First-principles data

According to WC, 2H delafossite copper gallium oxide (remark: doubtful) has a harmonic average of the effective mass of holes over crystal directions of 3.285 m0.

At the HSE06 level, ScYN2 in No. 123 (3/3 superlattice) shows a calculated energy band gap of 1.01 eV.

According to PET-OMat-S (machine-learned potential), Al4PtRh2 in No. 166 has a bulk modulus B_0 of 159 GPa.

At the SevenNet-l3i5 (machine-learned potential) level, PbSnBa2O6 in No. 123 (2/2 superlattice) shows a cell volume per atom of 15.6 A^3/atom.

According to PBEsol+DMFT, TiAg in Pmma has a largest long-lived d-shell local moment in the paramagnetic state of 0.673 μB, a max. instantaneous d moment of 1.799 μB and a quasi-particle mass in units of the bare band mass of 1.655.

According to r²SCAN+rVV10, platinum digermanide (PtGe2) in No. 58 has a ΔH_f of -0.33 eV atom⁻¹.

According to MACE-MPA-0 (machine-learned potential), LaFeGe in P4/nmm has a ΔH_f of -0.48 eV atom⁻¹.

According to PBEsol, K2LuLaF8 in No. 123 (2/2 superlattice) has a median energy of optical excitations of 12.39 eV.